First-principles data

the reaction C2H6* → 2 CH3* on Mo(110) by optB88-vdW//rev-vdW-DF2 (remark: not checked against measurements) => reaction energy (each species adsorbed separately) -0.74 eV
reaction cyclo[C(CHC)CHCHCHCH]* → CHCHCHC(CH)CHC* on Ru(0001) precovered with 2.0 CN per nm², slab area 1.02 × 10⁻¹⁴ cm² per cell by rev-vdW-DF2 (remark: not checked against measurements) => reaction energy (each species adsorbed separately) 0.48 eV